C (110) [Fd-3m] grown on Cu₂GeS₃ (010) [Cc] / r2SCAN+rVV10 with HSE06 band edges / Ev(film) - Ev(substrate) -0.987 eV / Ec(film) - Ec(substrate) 3.09 eV